[Ge(HPO4)(OH)4]2- in aqueous media, trigonal bipyramidal, singlet, ligand bound by 1 phosphoryl O, protonated at phosphoryl O; ligand, in any protonation state: phosphate
functional: B3LYP-D4/C-PCM with 12 explicit outer waters
average Ge–O(phosphoryl) bond length: 1.955 angstrom
mean Ge–O(hydroxo) distance: 1.831 angstrom
number of solute–H···OH₂ hydrogen bonds to the outer waters: 2
number of H-bonds accepted by the solute from the outer waters: 9